Relaxed structures from a DFT study of interstitial H in amorphous Ga-Sn-Zn oxide (Ga:Sn:Zn = 1:2:4)

They can include metastable forms and reference structures, such as a clean host or a free molecule. Learned potentials proposed many of the starting structures, and made any amorphous part.

A periodic cell (Ga10HO95Sn20Zn40, charge +1), relaxed in r2SCAN:
166
Lattice="12.6784 0 0 0 12.6784 0 0 0 12.6784" pbc="T T T"
O 0.851 12.282 0.017
O 8.915 10.34 0.094
O 6.297 2.072 0.201
Zn 7.567 3.834 0.175
O 8.4 5.637 0.204
O 2.763 9.115 0.241
O 12.401 9.526 0.189
O 5.541 6.038 0.467
Zn 2.697 0.444 0.611
Zn 11.646 12.485 0.798
O 8.329 0.502 0.869
O 10.546 7.58 0.886
Zn 5.075 10.963 0.874
Zn 3.132 3.659 0.958
O 10.483 2.393 1.168
O 0.872 6.571 1.173
Sn 12.478 2.872 1.391
Zn 8.799 11.421 1.645
Sn 12.353 8.168 1.765
O 7.752 7.818 1.863
O 1.529 3.679 2.021
Zn 9.249 6.507 1.995
O 5.944 12.273 2.007
Sn 6.881 1.348 2.119
O 7.518 3.322 2.081
O 12.565 1.053 2.155
O 11.691 4.515 2.151
Ga 4.948 6.045 2.209
Zn 3.019 9.056 2.249
O 4.302 4.334 2.303
O 10.623 11.945 2.349
O 2.733 0.325 2.534
H 8.311 3.671 2.528
O 4.18 10.511 2.609
O 4.148 7.572 2.719
Zn 10.128 1.188 2.798
O 1.185 8.947 2.81
Sn 0.694 5.339 2.931
O 11.033 9.166 3.079
O 5.125 1.652 3.211
O 9.076 5.171 3.349
O 11.937 6.827 3.311
O 8.186 10.562 3.271
Ga 1.109 0.486 3.38
Ga 7.754 8.787 3.42
Sn 4.492 12.3 3.454
O 6.176 6.083 3.595
O 8.154 0.87 3.702
Ga 4.777 3.358 3.735
Zn 10.699 4.267 3.87
O 2.175 6.029 4.042
Sn 11.319 10.877 4.005
O 0.478 11.616 4.22
O 10.468 2.367 4.327
Zn 5.005 7.538 4.446
Zn 1.58 7.838 4.371
O 8.956 7.9 4.636
O 1.057 1.721 4.688
O 6.317 3.565 4.745
O 12.53 4.49 4.705
Sn 7.573 5.17 4.653
Sn 11.008 7.761 4.834
O 6.459 8.726 4.777
Sn 7.931 11.726 4.931
O 5.961 11.974 4.905
O 10.031 12.015 5.026
O 3.402 12.462 5.24
Zn 8.72 2.095 5.25
O 3.676 3.42 5.285
Zn 1.991 11.073 5.425
Zn 2.741 1.681 5.51
Zn 12.117 2.393 5.46
O 2.208 9.197 5.525
Zn 2.951 5.307 5.657
O 11.339 9.588 5.674
O 8.576 3.891 5.947
O 0.193 7.334 5.87
O 10.566 6.117 6.014
O 4.212 6.803 6.09
Zn 5.363 2.96 6.311
O 8.259 10.268 6.302
O 7.333 6.229 6.355
Sn 7.691 8.335 6.373
Sn 12.463 5.416 6.527
Zn 4.964 11.797 6.54
O 8.371 0.588 6.599
Zn 3.565 8.508 6.721
O 11.655 0.911 6.844
Ga 10.143 12.56 6.805
Zn 0.704 8.968 6.967
O 12.323 3.459 7.181
O 1.772 5.266 7.273
O 5.181 1.45 7.443
O 2.17 1.582 7.406
Zn 10.351 9.562 7.445
O 4.224 10.192 7.429
O 1.425 11.073 7.395
Zn 0.744 0.168 7.545
Ga 7.699 4.368 7.497
O 5.793 4.427 7.588
Zn 5.429 6.467 7.596
Zn 9.841 6.316 7.849
Zn 1.563 3.387 7.865
O 9.089 8.106 7.896
O 6.355 8.167 7.961
O 6.252 11.775 8.018
O 10.331 11.374 8.144
O 2.305 8.393 8.311
O 7.678 2.69 8.445
O 12.082 9.145 8.39
Sn 7.015 0.821 8.465
Ga 3.64 1.206 8.493
Zn 11.723 1.962 8.512
O 11.685 5.892 8.495
Zn 5.894 9.996 8.705
O 8.603 5.221 8.849
Zn 2.329 6.535 8.948
Sn 2.745 10.394 8.854
Ga 4.892 3.985 9.12
O 4.138 5.72 9.167
O 12.63 0.305 9.333
O 3.381 12.326 9.349
Zn 12.103 10.943 9.386
O 3.58 2.772 9.476
Zn 12.259 7.705 9.571
Zn 7.716 7.949 9.572
O 0.89 3.405 9.689
Zn 9.158 11.194 9.712
O 10.771 3.014 9.787
Zn 8.815 3.525 9.774
O 7.549 9.986 9.874
O 8.382 0.289 9.956
Sn 12.165 4.73 10.07
O 4.349 9.953 10.178
O 5.853 1.061 10.314
O 1.278 10.383 10.287
O 0.872 6.279 10.363
O 10.682 10.425 10.627
O 5.649 4.057 10.824
O 6.312 6.954 10.789
Zn 4.716 11.976 10.787
O 10.954 7.45 10.922
Zn 0.17 0.656 11.148
Zn 2.137 3.167 11.097
Sn 4.689 5.808 11.235
O 3.398 7.314 11.266
Zn 4.882 2.336 11.522
O 8.576 2.698 11.535
O 8.46 8.204 11.523
Sn 7.454 0.765 11.711
Ga 4.198 8.896 11.684
Ga 7.381 10.062 11.719
O 10.947 0.486 11.79
Sn 10.595 2.44 11.831
O 11.143 4.543 11.781
O 6.404 11.662 11.933
O 2.999 4.798 11.996
Sn 10.37 9.065 12.006
O 0.154 2.49 12.119
Zn 10.172 6.141 12.112
Zn 1.787 6.45 12.169
Sn 1.532 10.485 12.241
O 3.167 2.102 12.405
O 3.512 11.605 12.364
O 5.874 9.099 12.573
Sn 7.108 7.255 12.672

A periodic cell (Ga10HO95Sn20Zn40, charge +1), relaxed in HSE06:
166
Lattice="12.6784 0 0 0 12.6784 0 0 0 12.6784" pbc="T T T"
O 0.858 12.273 0.008
O 8.919 10.332 0.094
O 6.317 2.059 0.204
Zn 7.618 3.825 0.193
O 8.402 5.65 0.214
O 2.77 9.14 0.227
O 12.413 9.519 0.184
O 5.539 6.064 0.468
Zn 2.698 0.45 0.609
Zn 11.659 12.503 0.802
O 8.32 0.493 0.87
O 10.546 7.601 0.891
Zn 5.061 10.973 0.874
Zn 3.117 3.672 0.966
O 10.494 2.393 1.164
O 0.847 6.574 1.172
Sn 12.474 2.88 1.395
Zn 8.822 11.415 1.646
Sn 12.353 8.176 1.762
O 7.741 7.822 1.864
O 1.506 3.705 2.014
Zn 9.228 6.508 2
O 5.929 12.282 2.004
O 12.591 1.068 2.142
Sn 6.883 1.335 2.12
O 7.53 3.296 2.081
O 11.683 4.512 2.156
Ga 4.951 6.043 2.209
Zn 3.032 9.048 2.239
O 4.308 4.333 2.304
O 10.639 11.954 2.357
O 2.743 0.34 2.538
H 8.284 3.678 2.56
O 4.165 10.528 2.61
O 4.14 7.556 2.732
Zn 10.115 1.192 2.798
O 1.192 8.933 2.793
Sn 0.67 5.349 2.929
O 11.057 9.178 3.079
O 5.142 1.649 3.215
O 11.928 6.839 3.309
O 8.181 10.565 3.269
Ga 1.115 0.484 3.375
O 9.048 5.163 3.359
Ga 7.764 8.791 3.421
Sn 4.494 12.303 3.451
O 6.179 6.066 3.591
O 8.151 0.859 3.694
Ga 4.784 3.353 3.73
Zn 10.685 4.267 3.872
O 2.143 6.026 4.038
Sn 11.325 10.878 4.004
O 0.477 11.611 4.204
O 10.464 2.366 4.328
Zn 5.022 7.522 4.446
Zn 1.56 7.84 4.367
O 8.975 7.914 4.633
O 1.05 1.703 4.693
O 6.309 3.574 4.75
O 12.517 4.501 4.703
Sn 7.56 5.166 4.664
Sn 11.013 7.761 4.835
O 6.477 8.707 4.773
Sn 7.931 11.725 4.923
O 5.966 11.967 4.89
O 10.031 11.991 5.022
O 3.409 12.456 5.226
Zn 8.724 2.082 5.256
O 3.678 3.413 5.274
Zn 1.992 11.067 5.421
Zn 2.735 1.675 5.508
Zn 12.111 2.383 5.462
O 2.199 9.19 5.528
Zn 2.938 5.312 5.645
O 11.337 9.58 5.661
O 8.555 3.885 5.946
O 0.18 7.329 5.874
O 10.574 6.12 6.007
O 4.21 6.805 6.092
Zn 5.349 2.974 6.317
O 7.336 6.239 6.341
O 8.236 10.269 6.282
Sn 7.702 8.338 6.364
Sn 12.456 5.413 6.52
Zn 4.978 11.779 6.526
O 8.374 0.571 6.583
Zn 3.553 8.51 6.725
O 11.639 0.899 6.85
Ga 10.134 12.539 6.797
Zn 0.714 8.957 6.976
O 12.314 3.462 7.176
O 1.755 5.263 7.26
O 2.174 1.586 7.407
Zn 10.371 9.551 7.445
O 4.224 10.192 7.432
O 1.439 11.077 7.397
O 5.185 1.465 7.461
Ga 7.702 4.333 7.505
Zn 0.748 0.168 7.559
O 5.805 4.423 7.607
Zn 5.453 6.466 7.573
Zn 9.832 6.303 7.834
Zn 1.543 3.386 7.866
O 9.095 8.102 7.873
O 6.374 8.172 7.949
O 6.25 11.786 8.02
O 10.319 11.362 8.14
O 2.309 8.402 8.321
O 7.693 2.659 8.441
O 12.091 9.14 8.397
Sn 6.994 0.819 8.489
Ga 3.641 1.214 8.493
Zn 11.709 1.947 8.509
O 11.681 5.874 8.494
Zn 5.898 9.998 8.7
O 8.614 5.189 8.834
Sn 2.751 10.402 8.849
Zn 2.33 6.538 8.951
Ga 4.884 4.003 9.131
O 4.141 5.731 9.178
O 12.628 0.301 9.337
O 3.388 12.327 9.334
Zn 12.101 10.933 9.396
O 3.581 2.782 9.467
Zn 12.242 7.693 9.577
Zn 7.713 7.965 9.573
O 0.892 3.414 9.698
Zn 9.16 11.199 9.716
O 10.784 3.001 9.795
Zn 8.834 3.496 9.767
O 7.549 9.987 9.885
O 8.359 0.286 9.969
Sn 12.165 4.721 10.06
O 4.343 9.957 10.172
O 5.853 1.064 10.326
O 1.299 10.392 10.287
O 0.861 6.268 10.36
O 10.68 10.425 10.641
O 5.631 4.071 10.831
O 6.319 6.948 10.801
Zn 4.71 11.976 10.788
O 10.944 7.468 10.932
Zn 2.177 3.196 11.078
Zn 0.162 0.665 11.152
Sn 4.693 5.822 11.243
O 3.407 7.317 11.28
Zn 4.899 2.348 11.544
O 8.595 2.689 11.541
O 8.455 8.207 11.534
Sn 7.452 0.758 11.722
O 11.13 4.55 11.749
Ga 4.2 8.903 11.675
Ga 7.38 10.061 11.726
O 10.95 0.503 11.798
Sn 10.607 2.448 11.835
O 6.412 11.664 11.931
O 3.009 4.814 12.001
Sn 10.365 9.067 12.011
O 0.13 2.507 12.13
Zn 10.185 6.152 12.126
Zn 1.781 6.448 12.169
Sn 1.53 10.486 12.233
O 3.171 2.117 12.409
O 3.509 11.613 12.361
O 5.874 9.099 12.562
Sn 7.11 7.259 12.673

A periodic cell (Ga10O95Sn20Zn40), relaxed in r2SCAN:
165
Lattice="12.6784 0 0 0 12.6784 0 0 0 12.6784" pbc="T T T"
O 0.851 12.302 0.01
O 8.919 10.364 0.099
O 2.792 9.12 0.207
O 12.451 9.606 0.208
O 6.207 1.914 0.312
O 8.614 5.653 0.331
O 5.568 6.023 0.415
Zn 2.699 0.485 0.584
Zn 11.634 12.416 0.793
Zn 3.069 3.673 0.887
Zn 8.5 3.761 0.873
O 10.637 7.664 0.897
Zn 5.116 11.081 0.857
O 8.353 0.559 0.988
O 10.315 2.586 1.058
O 0.902 6.593 1.14
Sn 12.381 2.936 1.302
Zn 8.728 11.424 1.671
O 7.809 7.859 1.825
Sn 12.437 8.229 1.763
O 1.46 3.682 1.939
Zn 9.371 6.649 2.047
O 12.44 1.12 2.084
O 11.653 4.573 2.11
Ga 4.943 5.989 2.135
O 5.977 12.297 2.1
Sn 6.825 1.435 2.237
Zn 3.092 9.026 2.206
O 4.21 4.312 2.272
O 10.586 11.945 2.353
O 2.66 0.285 2.495
O 7.614 3.285 2.495
O 4.198 10.522 2.539
Zn 10.001 1.207 2.676
O 4.154 7.512 2.688
O 1.27 8.973 2.807
Sn 0.683 5.341 2.904
O 11.088 9.18 3.082
Ga 1.017 0.512 3.287
O 4.988 1.626 3.27
O 12.014 6.875 3.298
O 8.166 10.533 3.285
O 6.23 6.039 3.445
Ga 7.747 8.759 3.41
O 9.235 5.413 3.451
Sn 4.452 12.275 3.468
Ga 4.575 3.333 3.738
O 8.092 0.759 3.786
Zn 10.665 4.228 3.837
O 2.172 6.007 4.019
Sn 11.268 10.89 4.019
O 10.462 2.323 4.239
O 0.425 11.649 4.184
Sn 7.553 4.884 4.353
Zn 5.049 7.411 4.401
Zn 1.611 7.825 4.357
O 0.997 1.744 4.595
O 9.014 8.004 4.644
O 12.51 4.491 4.664
O 6.456 8.644 4.747
O 6.079 3.589 4.764
Sn 11.034 7.754 4.828
O 5.898 11.903 4.944
Sn 7.871 11.65 4.966
O 9.973 11.958 5.079
Zn 8.739 1.966 5.215
O 3.346 12.432 5.227
O 3.515 3.384 5.309
Zn 12.072 2.365 5.421
Zn 1.928 11.066 5.383
Zn 2.639 1.61 5.481
O 2.202 9.201 5.512
Zn 2.914 5.297 5.654
O 11.36 9.584 5.689
O 8.504 3.753 5.81
O 0.218 7.322 5.862
O 10.589 6.122 6.021
O 4.183 6.791 6.048
O 7.345 6.092 6.168
Zn 5.246 2.901 6.311
Sn 7.705 8.206 6.323
O 8.169 10.196 6.346
Sn 12.465 5.4 6.499
Zn 4.952 11.823 6.598
O 8.337 0.544 6.67
Zn 3.572 8.511 6.687
O 11.604 0.894 6.834
Ga 10.096 12.528 6.844
Zn 0.689 8.974 6.95
O 12.314 3.441 7.134
Ga 7.669 4.383 7.337
O 1.755 5.248 7.274
O 5.121 1.376 7.418
O 2.083 1.512 7.371
Zn 10.314 9.531 7.438
O 4.236 10.177 7.432
O 1.411 11.049 7.387
O 5.75 4.4 7.52
Zn 5.441 6.414 7.506
Zn 0.669 0.116 7.551
Zn 1.568 3.355 7.844
Zn 9.845 6.266 7.838
O 9.085 8.049 7.888
O 6.366 8.092 7.918
O 6.212 11.782 8.123
O 10.296 11.333 8.169
O 2.306 8.387 8.292
O 7.607 2.711 8.428
O 12.068 9.133 8.384
Sn 7.002 0.83 8.521
Ga 3.57 1.176 8.451
Zn 11.684 1.988 8.478
O 11.69 5.886 8.482
Zn 5.933 9.942 8.668
O 8.544 5.191 8.751
Sn 2.752 10.377 8.847
Zn 2.347 6.528 8.914
Ga 4.852 3.979 9.05
O 4.152 5.737 9.129
O 12.558 0.3 9.33
O 3.464 2.825 9.289
Zn 12.09 10.913 9.382
O 3.342 12.32 9.351
Zn 12.299 7.699 9.559
Zn 7.746 7.903 9.555
O 10.685 3.043 9.726
O 0.838 3.35 9.661
Zn 8.595 3.595 9.85
Zn 9.139 11.212 9.756
O 7.562 9.941 9.882
O 8.362 0.306 10.039
Sn 12.168 4.723 10.041
O 4.368 9.96 10.174
O 0.903 6.257 10.332
O 1.284 10.38 10.281
O 5.828 1.067 10.358
O 10.687 10.455 10.649
O 5.598 4.008 10.731
Zn 4.745 11.991 10.75
O 6.45 6.839 10.764
Zn 2.208 3.191 10.969
O 11.045 7.494 10.958
Zn 0.142 0.622 11.141
Sn 4.752 5.795 11.186
O 3.469 7.308 11.252
O 8.521 8.181 11.541
Zn 4.947 2.385 11.619
O 8.547 2.742 11.614
Sn 10.57 2.402 11.698
Ga 4.246 8.898 11.684
Ga 7.389 10.016 11.732
O 10.904 0.454 11.817
Sn 7.441 0.791 11.818
O 11.183 4.541 11.753
O 3.016 4.801 11.927
Sn 10.392 9.096 12.023
O 6.423 11.635 11.977
O 0.062 2.458 12.067
Zn 1.831 6.463 12.135
Zn 10.343 6.179 12.181
Sn 1.582 10.521 12.23
O 3.143 2.12 12.33
O 3.519 11.642 12.34
O 5.928 9.016 12.534
Sn 7.199 7.162 12.669

A periodic cell (Ga10HO95Sn20Zn40, net moment 1 μB), relaxed in r2SCAN:
166
Lattice="12.6784 0 0 0 12.6784 0 0 0 12.6784" pbc="T T T"
O 8.927 10.317 0.085
O 0.833 12.278 0.062
O 8.741 5.606 0.248
O 2.799 9.147 0.211
O 12.444 9.541 0.159
O 6.025 1.754 0.329
O 10.326 2.715 0.418
O 5.629 5.949 0.427
Zn 2.645 0.539 0.554
Sn 12.263 3.142 0.831
Zn 8.604 3.689 0.783
Zn 11.671 12.547 0.823
O 8.355 0.515 0.869
Zn 3.043 3.645 0.921
O 10.633 7.649 0.899
Zn 5.03 11.161 0.869
O 0.886 6.61 1.149
Zn 8.793 11.425 1.623
O 1.326 3.752 1.76
O 7.822 7.745 1.846
Sn 12.428 8.224 1.761
O 12.252 1.371 2.042
Zn 9.419 6.554 2.039
O 11.505 4.513 2.088
Ga 4.937 5.995 2.127
O 6.021 12.257 2.135
Sn 6.875 1.406 2.196
Zn 3.063 9.04 2.205
O 4.184 4.328 2.293
O 7.679 3.212 2.353
O 10.638 11.919 2.36
O 2.623 0.42 2.481
O 4.1 10.599 2.527
O 4.173 7.547 2.652
O 1.239 8.996 2.816
Sn 0.583 5.285 2.864
Zn 10.225 0.988 3.11
O 11.091 9.177 3.1
Ga 0.934 0.711 3.161
O 8.207 10.521 3.237
O 5.05 1.634 3.267
O 11.941 6.846 3.276
Ga 7.791 8.743 3.377
O 9.192 5.407 3.516
O 6.133 5.981 3.534
Sn 4.44 12.333 3.46
Ga 4.707 3.361 3.713
O 8.128 0.755 3.79
Zn 10.606 4.168 3.8
O 2.098 5.985 3.961
Sn 11.337 10.872 4.042
O 0.424 11.785 4.116
Zn 1.604 7.809 4.337
O 10.405 2.339 4.404
Zn 5.042 7.475 4.38
O 1.02 1.862 4.543
Sn 7.552 5.028 4.527
O 6.249 3.499 4.74
O 12.425 4.505 4.675
O 9.018 8.011 4.659
O 6.485 8.67 4.715
Sn 11.03 7.75 4.839
Sn 7.879 11.644 4.903
O 5.91 11.912 4.931
O 10.006 12.001 5.045
Zn 8.596 2.048 5.241
O 3.361 12.473 5.217
O 3.617 3.416 5.275
Zn 1.92 11.118 5.301
Zn 2.667 1.651 5.408
Zn 12.115 2.433 5.421
O 2.195 9.238 5.455
Zn 2.906 5.314 5.572
O 11.388 9.597 5.701
O 0.21 7.332 5.84
O 8.538 3.83 5.935
O 4.174 6.82 6.019
O 10.56 6.185 6.115
O 7.311 6.188 6.229
Zn 5.298 2.898 6.282
Sn 7.714 8.278 6.332
O 8.194 10.248 6.318
Sn 12.425 5.423 6.519
Zn 3.576 8.561 6.633
Zn 5.008 11.834 6.601
O 8.335 0.611 6.682
O 11.699 0.874 6.758
Ga 10.113 12.592 6.827
Zn 0.688 9.009 6.912
O 12.284 3.448 7.152
O 1.747 5.263 7.194
O 2.149 1.568 7.328
O 1.428 11.072 7.336
O 5.182 1.368 7.397
Zn 5.485 6.433 7.434
O 4.264 10.207 7.421
Ga 7.715 4.317 7.487
O 5.776 4.394 7.506
Zn 10.351 9.553 7.473
Zn 0.731 0.152 7.565
Zn 1.549 3.373 7.749
O 6.367 8.13 7.925
O 9.091 8.091 7.897
Zn 9.837 6.29 7.972
O 6.309 11.785 8.126
O 2.322 8.411 8.232
O 10.265 11.377 8.15
H 9.892 1.596 8.275
Ga 3.612 1.183 8.419
Zn 11.57 2.017 8.415
O 12.097 9.146 8.382
Sn 7.038 0.859 8.512
O 11.679 5.835 8.535
O 7.614 2.746 8.594
Zn 5.922 9.96 8.695
Sn 2.738 10.378 8.812
O 8.406 5.303 8.881
Zn 2.36 6.553 8.868
Ga 4.788 4.009 8.994
O 4.152 5.749 9.123
O 12.542 0.31 9.294
O 3.332 12.317 9.287
O 3.611 2.719 9.426
Zn 12.09 10.945 9.394
Zn 7.742 7.875 9.542
O 1.028 3.474 9.578
Zn 12.302 7.71 9.571
Zn 9.121 11.182 9.742
O 10.872 3.076 9.904
O 7.553 9.958 9.89
Sn 12.307 4.715 10.098
O 8.514 0.39 10.201
Zn 7.72 4.028 10.215
O 4.346 9.951 10.166
O 5.836 0.973 10.318
O 0.972 6.357 10.274
O 1.286 10.412 10.267
O 5.707 4.026 10.644
O 10.659 10.352 10.57
Zn 4.654 11.954 10.732
O 6.526 6.684 10.752
O 11.013 7.415 10.934
Zn 0.209 0.68 11.095
Zn 2.175 3.106 11.061
Sn 4.747 5.797 11.203
Sn 10.014 1.896 11.293
O 3.49 7.313 11.272
Zn 4.955 2.401 11.526
O 8.498 8.172 11.507
O 8.197 2.727 11.565
O 11.008 0.29 11.739
Ga 4.25 8.902 11.7
Ga 7.385 9.931 11.747
Sn 7.236 0.663 11.852
O 3.072 4.798 11.928
O 0.557 2.321 11.995
O 11.938 4.757 12.024
Sn 10.388 9.034 11.988
O 6.33 11.511 11.98
Zn 1.799 6.418 12.125
Sn 1.551 10.516 12.229
Zn 10.592 6.071 12.283
O 3.473 11.672 12.321
O 3.271 2.132 12.376
O 5.954 8.886 12.495
Sn 7.262 7.08 12.655

A periodic cell (Ga10HO95Sn20Zn40, net moment 1 μB), relaxed in HSE06:
166
Lattice="12.6784 0 0 0 12.6784 0 0 0 12.6784" pbc="T T T"
O 8.929 10.292 0.077
O 0.832 12.26 0.055
O 2.821 9.171 0.196
O 12.465 9.525 0.152
O 6.037 1.723 0.315
O 8.739 5.608 0.252
O 10.337 2.728 0.435
O 5.638 5.957 0.425
Zn 2.631 0.546 0.556
Sn 12.27 3.151 0.841
Zn 8.599 3.689 0.789
Zn 11.683 12.562 0.832
O 8.348 0.497 0.855
Zn 3.044 3.656 0.934
O 10.635 7.662 0.904
Zn 5.009 11.186 0.864
O 0.869 6.611 1.148
Zn 8.818 11.412 1.606
O 1.319 3.776 1.76
O 7.813 7.739 1.837
Sn 12.432 8.228 1.757
O 12.268 1.381 2.04
Zn 9.402 6.547 2.04
O 11.512 4.52 2.087
Ga 4.956 5.992 2.127
O 6.011 12.255 2.138
Sn 6.875 1.381 2.179
Zn 3.083 9.035 2.193
O 7.668 3.17 2.333
O 4.204 4.328 2.297
O 10.645 11.924 2.367
O 2.621 0.441 2.488
O 4.077 10.626 2.525
O 4.184 7.536 2.655
O 1.252 8.978 2.795
Sn 0.574 5.298 2.864
Zn 10.2 0.984 3.116
O 11.118 9.187 3.101
Ga 0.933 0.713 3.171
O 8.199 10.508 3.214
O 5.067 1.629 3.262
O 11.941 6.859 3.277
Ga 7.799 8.732 3.37
O 9.167 5.383 3.512
O 6.144 5.967 3.536
Sn 4.437 12.343 3.459
Ga 4.736 3.356 3.708
O 8.123 0.738 3.79
Zn 10.613 4.175 3.805
O 2.08 5.986 3.959
Sn 11.34 10.871 4.042
O 0.418 11.777 4.11
Zn 1.584 7.813 4.333
O 10.395 2.341 4.403
Zn 5.058 7.459 4.379
O 0.998 1.84 4.568
Sn 7.552 5.04 4.556
O 6.263 3.508 4.745
O 12.426 4.518 4.668
O 9.034 8.014 4.651
O 6.502 8.656 4.705
Sn 11.039 7.752 4.839
Sn 7.869 11.626 4.861
O 5.911 11.907 4.915
O 9.995 11.978 5.035
O 3.364 12.477 5.203
Zn 8.601 2.037 5.256
O 3.633 3.41 5.261
Zn 1.925 11.117 5.305
Zn 2.658 1.657 5.409
Zn 12.087 2.407 5.446
O 2.187 9.233 5.459
Zn 2.902 5.313 5.563
O 11.382 9.59 5.69
O 0.201 7.329 5.844
O 8.525 3.832 5.948
O 4.181 6.821 6.022
O 10.574 6.185 6.104
O 7.314 6.212 6.22
Zn 5.297 2.908 6.285
Sn 7.725 8.291 6.321
O 8.169 10.257 6.283
Sn 12.428 5.419 6.507
Zn 3.566 8.56 6.639
Zn 5.025 11.822 6.592
O 8.354 0.626 6.717
O 11.646 0.87 6.8
Ga 10.095 12.555 6.817
Zn 0.702 9.001 6.922
O 12.281 3.459 7.144
O 1.738 5.261 7.183
O 2.149 1.568 7.331
O 1.432 11.078 7.343
O 5.193 1.379 7.411
Zn 5.514 6.431 7.412
O 4.259 10.209 7.421
Ga 7.722 4.279 7.51
O 5.793 4.385 7.528
Zn 10.382 9.536 7.481
Zn 0.714 0.156 7.57
Zn 1.534 3.374 7.759
O 6.386 8.137 7.911
O 9.097 8.088 7.87
Zn 9.833 6.279 7.951
O 10.253 11.356 8.148
O 6.314 11.785 8.121
H 9.682 2.001 8.236
O 2.329 8.42 8.245
Ga 3.616 1.191 8.415
Zn 11.585 2.015 8.434
O 12.112 9.138 8.393
Sn 7.039 0.843 8.523
O 11.677 5.821 8.535
O 7.636 2.718 8.608
Zn 5.922 9.959 8.691
Sn 2.742 10.388 8.804
O 8.417 5.28 8.876
Zn 2.369 6.557 8.878
Ga 4.787 4.016 9.008
O 4.16 5.749 9.139
O 12.535 0.301 9.305
O 3.343 12.318 9.268
O 3.607 2.728 9.415
Zn 12.094 10.934 9.407
Zn 7.741 7.885 9.537
O 1.012 3.469 9.588
Zn 12.298 7.695 9.579
Zn 9.128 11.177 9.751
O 10.867 3.065 9.92
O 7.555 9.948 9.896
Sn 12.3 4.711 10.092
O 8.494 0.378 10.191
Zn 7.712 4.025 10.228
O 4.342 9.952 10.159
O 5.841 0.966 10.316
O 0.97 6.341 10.271
O 1.309 10.418 10.269
O 10.665 10.347 10.59
O 5.702 4.026 10.652
Zn 4.646 11.953 10.728
O 6.533 6.664 10.758
O 11.013 7.417 10.944
Zn 0.194 0.684 11.107
Zn 2.174 3.117 11.07
Sn 4.754 5.797 11.211
Sn 10.025 1.921 11.323
O 3.503 7.306 11.284
Zn 4.958 2.39 11.534
O 8.501 8.16 11.506
O 8.21 2.714 11.566
Ga 4.257 8.899 11.684
Ga 7.383 9.922 11.747
O 10.991 0.31 11.752
Sn 7.242 0.644 11.839
O 3.085 4.804 11.934
O 0.555 2.323 12.013
O 11.928 4.748 12.007
Sn 10.385 9.023 11.988
O 6.336 11.504 11.978
Zn 1.8 6.41 12.125
Sn 1.556 10.513 12.223
Zn 10.603 6.076 12.297
O 3.464 11.687 12.316
O 3.271 2.143 12.386
O 5.96 8.869 12.473
Sn 7.267 7.077 12.647
